Computed values

[r2SCAN+rVV10] WS₈Cl₆ (P1̄, #2): pressure derivative of the band gap = -45.2 meV/GPa, calculated ∂Eg/∂(ln V) = 0.53 eV, calculated aV (lowest direct gap) = 0.51 eV, inverse volume compressibility = 11.7 GPa
[DFT (r2SCAN)] Ca4AgAu3 (I4/mmm): interband ε2 at 0.5 eV = 16, interband ε2 at 0.75 eV = 4.8, interband ε2 at 1 eV = 3.0, interband ε2 at 1.25 eV = 2.4, interband ε2 at 1.5 eV = 3.6, interband ε2 at 2 eV = 7.4